First-principles data

crystal & space group & system & theory & result \\
\hline
cubic AgKGeF6 & F-43m & Sb-for-Ge substitution, 1 of 4 replaced & PET-OMat-S (machine-learned potential) & energy of substitution 1.25 eV \\
Li6CdBr8 & Fm-3m & - & HSE03 & calculated E_g 4.33 eV \\